Computed values

Cr3Ti3CN5 (P3m1), neutral chromium vacancy defect (Vac(Cr)) (site 3 of 3), relative to the pure elements, supercell of 48 atoms
functional: DFT (PBEsol)
remark: not the ground state
E_form: 0.78 eV

Sn3Si2 (Cm), neutral tin vacancy defect (Vac(Sn)) (site 1 of 6), silicon-rich, 30 atoms/cell
functional: DFT (r2SCAN)
E_form: 1.66 eV

Pd2LaMg10 (P-1), neutral hydrogen at an interstitial site (H(i)), relative to the pure elements, supercell of 26 atoms
functional: AM05
remark: doubtful: it includes the strain energy of another functional's geometry
E_form: -0.29 eV

Bi8Ni3Y4 (P-4m2), neutral interstitial nickel (Ni(i)), relative to the pure elements, supercell of 30 atoms
functional: DFT (LDA)
remark: doubtful: it includes the strain energy of another functional's geometry
E_form: -0.08 eV

Mg2InAl3O8 (C2/m), neutral Al vacancy (4-fold site), 28-atom cell, from the pure elements
functional: DFT (PBEsol)
E_form: 12.15 eV

Ga2GeBi (I-42d), neutral argon at an interstitial site (Ar(i)), relative to the pure elements, supercell of 32 atoms
functional: DFT (PBEsol)
E_form: 1.75 eV

SnSi7C2Ge6 (Imm2), neutral Cu interstitial, 32-atom cell, from the pure elements
functional: SevenNet-0 (machine-learned potential)
remark: doubtful: it relaxed to a cell whose proportions differ from the given one's by over 8%
E_form: 0.78 eV

Ag3Bi3ZrS8 (R-3m), neutral Ag-on-Bi antisite, 30-atom cell, from the pure elements
functional: SevenNet-0+D3(BJ) (machine-learned potential)
remark: doubtful
E_form: 1.35 eV

ZnAuPdSc (F-43m), neutral antisite scandium on the palladium sublattice (Sc(Pd)), relative to the pure elements, supercell of 32 atoms
functional: DFT (LDA)
remark: doubtful: it includes the strain energy of another functional's geometry
E_form: 1.04 eV

AlIn5P3Sb3 (Cm), neutral antisite phosphorus on the indium sublattice (P(In)) (site 3 of 5), relative to the pure elements, supercell of 36 atoms
functional: MACE-MPA-0+D3(BJ) (machine-learned potential)
E_form: 1.42 eV

Nb5TaC3 (R3), neutral niobium vacancy defect (Vac(Nb)) (site 2 of 3), relative to the pure elements, supercell of 36 atoms
functional: DFT (PBEsol)
E_form: 5.20 eV

In4NAs2Sb (R3m), neutral indium vacancy defect (Vac(In)) (next to 1 As and 3 Sb), relative to the pure elements, supercell of 32 atoms
functional: MACE-MPA-0 (machine-learned potential)
E_form: 0.59 eV

Pb4CaS5 (Immm), neutral lead vacancy defect (Vac(Pb)) (site 1 of 2), relative to the pure elements, supercell of 30 atoms
functional: SevenNet-l3i5 (machine-learned potential)
E_form: 1.67 eV

PbNa2GeSe4 (Cm), neutral antisite lead on the selenium sublattice (Pb(Se)) (site 2 of 3), relative to the pure elements, supercell of 32 atoms
functional: hybrid DFT (HSE06)
remark: doubtful: it includes the strain energy of another functional's geometry
E_form: 2.60 eV

B4P2AsSb (P-4m2), neutral antisite boron on the phosphorus sublattice (B(P)), relative to the pure elements, supercell of 32 atoms
functional: r2SCAN+D4
remark: doubtful: it includes the strain energy of another functional's geometry
E_form: 2.99 eV

TlIn4I5 (C2/m), neutral In vacancy (site 2 of 2), 30-atom cell, from the pure elements
functional: hybrid DFT (HSE06)
remark: doubtful: it includes the strain energy of another functional's geometry
E_form: 0.60 eV

Al7Ag (P4/mmm), neutral silver vacancy defect (Vac(Ag)), aluminum-rich, 32 atoms/cell
functional: DFT (r2SCAN)
E_form: 0.74 eV

AuNbTi (P4/nmm), neutral antisite niobium on the titanium sublattice (Nb(Ti)), relative to the pure elements, supercell of 24 atoms
functional: DFT (PBEsol)
E_form: 0.53 eV

Ga3PtY3 (P-1), neutral hydrogen at an interstitial site (H(i)), relative to the pure elements, supercell of 28 atoms
functional: DFT (PBEsol)
E_form: -0.82 eV

Ni14CrNb (P4/mmm), neutral nickel vacancy defect (Vac(Ni)) (site 3 of 5), relative to the pure elements, supercell of 32 atoms
functional: DFT (PBEsol)
E_form: 1.95 eV

PbNiK2N6O12 (Fm-3), neutral nitrogen vacancy defect (Vac(N)), relative to the pure elements, supercell of 44 atoms
functional: hybrid DFT (HSE06)
remark: doubtful: it includes the strain energy of another functional's geometry
E_form: 1.15 eV

CsCO3 (R-3c), neutral oxygen vacancy defect (Vac(O)), relative to the pure elements, supercell of 40 atoms
functional: DFT (LDA)
remark: doubtful: it includes the strain energy of another functional's geometry
E_form: -1.25 eV

MoBaSbO6 (P312), neutral interstitial barium (Ba(i)), relative to the pure elements, supercell of 27 atoms
functional: DFT (PBEsol)
remark: doubtful: the cell, or its vacuum, may be too small for this result
E_form: 0.89 eV

Nb4BaLi3O12 (Im-3), neutral niobium vacancy defect (Vac(Nb)), relative to the pure elements, supercell of 40 atoms
functional: MACE-MPA-0 (machine-learned potential)
E_form: 10.67 eV